DFT results

Compound & System & Method & Remark & Local s spin magnetization inside the PAW sphere [electrons] & n$_p$↑ − n$_p$↓ within the atomic PAW sphere [electrons] & Spin-up minus spin-down d occupation in the atom's PAW sphere [electrons] \\
\hline
low-density amorphous InGaZnO$_4$ (4.75 g/cm³) & Ga atom (neighbours O at 1.83, 1.83, 1.84 and 1.86 Å; nearest metal In at 2.98 Å; 3.48 Å from the defect) at interstitial H (charge 0; as H on metal; nearest metals Zn at 1.6 Å, Ga at 3.5 Å, Ga at 4.1 Å, Ga at 4.2 Å and In at 4.4 Å) & HSE06 on r2SCAN geometries & a learned potential made the glass; this form is never the stable one in HSE06 & -0.002 & -0.002 & 0.002 \\